Computed values

When cubic Mg3NiO4 (Pm-3m) (gap: HSE06, wavelength: 589, thickness: 500) is calculated with an independent-particle absorption spectrum (r2SCAN+U, shifted to HSE06's gap), the calculated energy of the absorption threshold above the fundamental gap is 0.40 eV, the index of refraction at 589 nm is 1.85 and the Δn(589 nm) is 0.000. We ran derived from the RPA on the spins' coupling (on r2SCAN+U's orbitals) on LuMoO4 (C2/c) and found that its RPA stabilisation of the most favourable antiparallel state with respect to the ferromagnet is 4 meV per magnetic atom. When monoclinic trizinc diborate is calculated with DFT (r2SCAN), the density ρ is 4.25 g/cc, the ΔE vs. competing phases is 28 meV/atom and the cohesive energy is 5.15 eV per atom. We ran DFT (r2SCAN) on monoclinic YMg3Pd (P21/m) and found that its density ρ is 3.99 g/cc, its ΔE vs. competing phases is 28 meV/atom, its cohesive energy is 3.07 eV per atom and its electronic DOS g(E_F) is 0.46 per eV per atom.